Simulation summary

Compound & System & Theory & Remark & Separation between the La under attack and the departing O [Å] & d(La–O) between the attacked atom and the O from the molecule [Å] & Interatomic distance between the reacting molecule's O and the migrating H [Å] & Distance between the leaving O and the transferred H [Å] \\
\hline
amorphous LaAlO3 & reaction La-O + H2O → La-OH + H-O of one molecule with one La-O bond, at one 2.5 Å bond picked as typical, with the attacked La bonded to 8 O, and the leaving O to 1 Al and 3 La at angles of 92°, 98° and 104° to the bond, with the molecule beside it, before it reacts & r2SCAN+rVV10 & a learned potential made the glass; other bonds change too & 2.49 & 3.67 & 1.01 & 2.89 \\